Computed values

Formula	Symmetry	Functional	E_f [eV/atom]
TiSHCl	R3m	r2SCAN+D3(BJ)	-1.31